Computed values

* CSi3(11-20) surface (space group R3m), thickness t = 8.5 Å: PET-OMAD-S (machine-learned potential) specific surface energy 0.99 J m⁻²
* hexagonal FeTe(11-20) surface (space group P6_3/mmc), thickness t = 8.0 Å: GGA-PBEsol average distance from each atom to its closest neighbor 2.501 Å, height difference between the highest and lowest nuclei in the film 6.232 Å, shortest interatomic distance 2.485 Å
* AlGaInSb3(0 1 0) surface (space group Imm2), thickness t = 8.9 Å: HSE06@PBE IP 4.89 eV
* GaSbSe2Te (space group R3m): PBE+D4 density of states at the Fermi level 0.139 states/eV per atom
* AgF2Li (space group P3m1), Pb replacing Ag (PbAg), 1 in every 9 substituted: GGA-PBE calculated maximum bandgap in the neighbourhood of the Fermi energy 1.642 eV, calculated gap between the highest occupied and lowest unoccupied levels 0.000 eV
* CdS2Zn(11-20) surface (space group P3m1), thickness t = 9.8 Å: PBE+D3 (remark: doubtful: it includes the strain energy of another functional's geometry) specific surface energy 0.62 J m⁻²
* 2H-Ge(0001) surface, H-terminated 10.0 Å slab: HSE IP 4.73 eV
* AlIn3P2As2 (space group P1): PET-OMAD-S+D3(BJ) (machine-learned potential) formation energy referenced to the Cm phases of In2PAs and Al2PAs 4.792 meV atom⁻¹
* NbMoTe4 (space group P-6m2), under +2.4% of biaxial strain in the (0001) plane: DFT-LDA electronic DOS in a window of about ±0.4 eV centered on the Fermi energy 0.449 states/eV per atom
* In2SeTe (space group Cm), 2D slab, 1-layer slab: PBE+D3(BJ) conduction-band effective mass 0.17 m_e
* CHfN2Ti2 (space group Imm2): PET-OMat-S (machine-learned potential) incompressibility 251 GPa
* orthorhombic GeSe, 2D slab, 1-layer slab: DFT-LDA E_form -0.13 eV per atom